Computed values

Calculations on the gas-phase ligand exchange SiHCl3 + AlH3 → SiH2Cl2 + AlH2Cl with PBE0-D3(BJ)//ωB97X-D3(BJ) (remark: not checked against measurements) yield a ΔrH(298 K) of -68.7 kJ mol⁻¹.
With HSE06 on r2SCAN geometries, we obtain for a Zn atom (bonded to 4 O; 2.79 Å from the defect) at an O vacancy holding one H (charge -1; as H on metal; the missing O was bonded to 1 In and 3 Zn; nearest metals Zn at 1.9 Å, Zn at 2.0 Å, Zn at 2.1 Å, In at 2.1 Å and Zn at 3.0 Å) in amorphous indium-zinc oxide (1:3 In:Zn) (remark: such values missed their lab check; a learned potential made the glass; it may ionize in a larger cell; metals trap two of the electrons, and in HSE06 such forms are almost never as stable as charge +1) a ⁶⁷Zn quadrupole coupling constant (C_Q) of 30.6 MHz.
With r2SCAN+rVV10, we obtain for Si2H6 on the 2×1 reconstructed Si(100) surface terminated by one Cl per dimer atom (intact molecule, surface coverage 0.85 nm^-2) (remark: at best metastable, as a reacted form is lower in r2SCAN+rVV10; some Bader basins are ill defined) a total Bader charge summed over the adsorbate atoms, net of nuclear charge of 0.01 e.
Calculations on Mo(110) with one top-layer Mo atom replaced by Ta with RPBE on rescaled rev-vdW-DF2 geometries (remark: the same calculation in rev-vdW-DF2 missed its lab check on pure metals; run without spin, though it may be magnetic) yield an energy to replace one molybdenum atom with tantalum using the elemental solids as reservoirs of -0.50 eV and an energy of the impurity at this site relative to the same kind of site 4.4 Å deep (negative means more stable here) of 0.03 eV.
Calculations on CC(O)CHC(C)O_ads on rhodium (211) with rev-vdW-DF2 yield a closest C(ads)–Rh(surf) contact of 1.98 Å, a closest O(ads)–Rh(surf) contact of 2.07 Å, a longest C–C bond in the adsorbed species of 1.47 Å, a C–O bond length in the adsorbate of 1.31 Å and a C–H bond length in the adsorbate of 1.09 Å.
With RPBE//r2SCAN+rVV10, we obtain for the removal of one surface atom as PtCl2(g) on Cl-adsorbed Pt(111) (θ = 3.7 Cl/nm², initially adsorbate-free surface) (0.80 nm² slab cell) (remark: not checked against measurements; an upper bound) an E_removal (easiest site found, any ligands from the surface) of 2.99 eV.
With r2SCAN + T-matrix and Boltzmann transport, we obtain for Sn substituting for Ga (Sn_{Ga}) in wurtzite gallium mononitride (+1 charge state, 1 × 10²⁰ defects per cm³, excluding scattering by free carriers, isotropic average) (remark: this method missed its lab check on dopants that give free carriers) a lattice thermal conductivity at 300 K with defect scattering from the mass difference only of 167 W/m·K.
With r2SCAN+rVV10, we obtain for RuO4 adsorbed on an amorphous Si2N2O surface terminated with 1.7 NH2, 3.4 OH and 3.4 NH groups per nm² (intact molecule, surface coverage 0.85 nm^-2) (remark: the gap nearly closes, so it's sensitive to the cell and method; one small patch, and a learned potential made the glass; the surface is metastable, as it has a lower form; at best metastable, as a reacted form is lower in r2SCAN+rVV10) a smallest H-acceptor separation among surface-donated N-H···O hydrogen bonds of 2.22 Å and a largest Ru-O bond length change, adsorbed minus free molecule of 0.006 Å.